According to r²SCAN+rVV10, Sc3In2Al2N7 (R-3m, No. 166) (remark: doubtful: it includes the strain energy of another functional's geometry) has a heat of formation of -1.35 eV/atom. At the DFT-LDA level, AgAuGa2Se4 (I-4, No. 82) (remark: doubtful: it includes the strain energy of another functional's geometry) shows a heat of formation of -0.32 eV/atom. At the GGA-PBEsol level, In5PSb4 (R3m, No. 160) shows a heat of formation of -0.07 eV/atom. According to PET-OMat-S (machine-learned potential), ZrTa2Mo6 (P-31m, No. 162) has a heat of formation of -0.05 eV/atom. According to PET-OMAD-S (machine-learned potential), Ca3MgSc2Ag6 (I4mm, No. 107) has a heat of formation of -0.27 eV/atom. According to DFT-LDA, Hf2Zr2CN3 (Cmmm, No. 65) (remark: doubtful: it includes the strain energy of another functional's geometry) has a heat of formation of -1.90 eV/atom. At the SevenNet-0 (machine-learned potential) level, ZrTi3B2S2 (P3m1) shows a heat of formation of -1.21 eV/atom. At the DFT-LDA level, RbK2NaCl4 (P2/m, No. 10) shows a heat of formation of -2.05 eV/atom. At the HSE level, ZrTaAlC (P-3m1, No. 164) (remark: doubtful: it includes the strain energy of another functional's geometry) shows a heat of formation of -0.71 eV/atom. According to r²SCAN, InB3N4 (Pm, No. 6) has a heat of formation of -0.57 eV/atom. At the MACE-MPA-0+D3(BJ) (machine-learned potential) level, BaZnSbH (P3m1) shows a heat of formation of -0.71 eV/atom. At the PET-OMat-S (machine-learned potential) level, FeSbAs (Pmn2_1, No. 31) shows a heat of formation of -0.11 eV/atom. At the r²SCAN+rVV10 level, CdHg3S3Se (R3m, No. 160) shows a heat of formation of -0.38 eV/atom. According to AM05, Nb2TaVC2 (Cm, No. 8) (remark: doubtful: it includes the strain energy of another functional's geometry) has a heat of formation of -0.55 eV/atom. At the r²SCAN level, FeCo2PtN (P4/mmm, No. 123) shows a heat of formation of -0.16 eV/atom. At the GGA-PBEsol level, Zr3In2Zn (P4/mmm, No. 123) shows a heat of formation of -0.35 eV/atom. At the r²SCAN level, NiGa2Se4 (I-42m, No. 121) shows a heat of formation of -0.54 eV/atom. At the MACE-MPA-0 (machine-learned potential) level, ScTiNi4 (F-43m, No. 216) shows a heat of formation of -0.42 eV/atom. At the rev-vdW-DF2 level, Ti6GaO (R-3, No. 148) (remark: doubtful: it includes the strain energy of another functional's geometry) shows a heat of formation of -0.88 eV/atom. At the r²SCAN level, ScPd2Zn2 (P-3m1, No. 164) shows a heat of formation of -0.56 eV/atom. According to r²SCAN+D3(BJ), TaWMo2S8 (P3m1, No. 156) has a heat of formation of -1.09 eV/atom. According to r²SCAN, TaW2Ru (F-43m, No. 216) has a heat of formation of -0.05 eV/atom. At the WC level, Cs3RbBr4 (Cmmm) (remark: doubtful: it includes the strain energy of another functional's geometry) shows a heat of formation of -1.88 eV/atom. At the r²SCAN level, AuGeAs (R3m, No. 160) shows a heat of formation of -0.04 eV/atom.